When CoPtCu2 (space group #47) is calculated with PBEsol, the D(E) averaged from about 0.2 eV below to about 0.2 eV above EF is 1.130 states/eV per atom, the mean Fermi speed is 2.550 10⁵ m/s, the DOS spin polarization near EF is -70.94 %, the largest local magnetic moment (spin contribution) is 1.740 μB, the intraband plasma frequency ωp (isotropic average) is 5.635 eV and the product of resistivity and electron mean free path, averaged over directions is 7.601 10⁻¹⁶ Ω m².
We ran PBEsol on ScVInC (space group #187) and found that its D(E) averaged from about 0.2 eV below to about 0.2 eV above EF is 0.494 states/eV per atom.
We ran revPBE on RuCoInAl (space group #99) and found that its D(E) averaged from about 0.2 eV below to about 0.2 eV above EF is 0.730 states/eV per atom and its mean Fermi speed is 2.974 10⁵ m/s.
When tantalum(IV) telluride (space group #166) is calculated with r2SCAN+rVV10, the D(E) averaged from about 0.2 eV below to about 0.2 eV above EF is 0.612 states/eV per atom and the mean Fermi speed is 4.899 10⁵ m/s.
We ran LDA on RuCuAl2 (space group P4/mmm) and found that its D(E) averaged from about 0.2 eV below to about 0.2 eV above EF is 0.301 states/eV per atom and its mean Fermi speed is 6.525 10⁵ m/s.
We ran AM05 on HfV2C2Si (space group P3m1) (-1.2% biaxial strain in the (0001) plane) and found that its D(E) averaged from about 0.2 eV below to about 0.2 eV above EF is 0.675 states/eV per atom.
We ran PBE on AsMn2SbO6 (space group #160) and found that its D(E) averaged from about 0.2 eV below to about 0.2 eV above EF is 0.148 states/eV per atom, its DOS spin polarization near EF is 100 % and its largest local magnetic moment (spin contribution) is 3.722 μB.
We ran PBEsol on HfZr2Nb2N5 (space group #107) (at 10 GPa) and found that its D(E) averaged from about 0.2 eV below to about 0.2 eV above EF is 0.329 states/eV per atom.